Computed values

silicon carbide [P3m1], Cl dopant on a C site (site 2 of 5), 1 of 20 replaced / HSE (remark: doubtful: the cell, or its vacuum, may be too small for this result) / calculated widest DOS gap near the Fermi level E_F 1.791 eV / calculated HOMO-LUMO gap 0.000 eV; vs expt.: undoped SiC (phase not stated): band gap 3.0 eV (indirect)
aluminum tetraoxycarbide [Cmc2_1], Nb dopant on an Al site (site 3 of 3), 4.17% Nb doping / HISS (remark: doubtful) / calculated widest DOS gap near the Fermi level E_F 2.698 eV
Al5 P1 Sb4 [R3m] / HISS / calculated bandgap energy 1.27 eV
InGa4AsSb4 [Cm], (010) surface, 4.3 Å film / HISS / valence band maximum below the vacuum level 5.47 eV
AgIn4 [I4/mmm] / GGA-PBEsol (remark: doubtful) / electronic density of states near the Fermi level (within about 0.2 eV) 0.367 states/eV per atom
Zn2SiGeAs4 [Ama2] / GGA-PBEsol / electronic density of states near the Fermi level (within about 0.4 eV) 0.123 states/eV per atom / ZnGeAs2–ZnSiAs2 mixing energy (Ama2 endmembers as reference) -7.177 meV atom⁻¹
Cd1 Mg1 S1 Se1 [Pm], Cl dopant on a S site (next to 3 Cd and 1 Mg), 1 of 8 replaced / LDA (remark: doubtful: it includes the strain energy of another functional's geometry) / ΔE_sub 0.63 eV
TeSe [P212121], (010) surface, 16.4 Å film / r²SCAN / calculated bandgap energy 0.00 eV; vs expt.: bulk Se0.5Te0.5 (alloy, P3121): optical gap 0.75 eV (approximate, nominal composition, optical absorption)